Calculated properties

GGA-PBEsol gives a (100)-oriented surface of ScSeS in P2_1 (slab thickness = 3.7 Å) (remark: doubtful: the cell's symmetry or starting geometry may have kept it from a lower structure) a work function of 4.50 eV.
GGA-PBEsol gives a (100)-oriented surface of MnCu4S5 in I-4 (slab thickness = 12.1 Å) a work function of 5.54 eV.
GGA-PBEsol predicts that a (100)-oriented surface of zircon-type praseodymium chromate(V) (slab thickness = 10.8 Å) has a work function of 4.56 eV.
HSE06 gives a (010)-oriented surface of NbW2Mo in Immm (slab thickness = 6.7 Å) a work function of 4.78 eV.
HSE06 predicts that a (100)-oriented surface of CaPtGe in Imm2 (slab thickness = 6.5 Å) has a work function of 3.69 eV.
HSE06 gives a (110)-oriented surface of Ni2AgSi in P4/mmm (slab thickness = 5.8 Å) a work function of 4.40 eV.
r²SCAN predicts that a (100)-oriented surface of Ni7In3 in C2/m (slab thickness = 19.5 Å) has a work function of 4.36 eV.
r2SCAN+SOC predicts that a (10-10)-oriented surface of Sc3Pt3CuGe2 in P-62m (slab thickness = 5.7 Å) has a work function of 3.88 eV.